crystal & space group & functional & formation energy [eV/atom] \\
\hline
Mo$_{2}$WTaAs$_{4}$ & Pmm2 & r²SCAN & -0.26 \\